With B3LYP-D4/C-PCM with 12 explicit outer waters, we obtain for [TiO(C₃H₄O₄)(H₂O)₄]²⁺ in aqueous solution (octahedral, singlet, ligand bound by 1 carboxyl O, protonated at carboxyl O ×2; ligand, in any protonation state: malonate) a ⟨r(Ti–O_carboxyl)⟩ of 2.509 Å, a mean Ti–oxo bond distance of 1.623 Å, a mean bond length ⟨Ti–Ow⟩ of 2.055 Å, a number of hydrogen bonds donated to outer-sphere water molecules of 8 and a H-bond count with outer waters (solute as acceptor) of 1.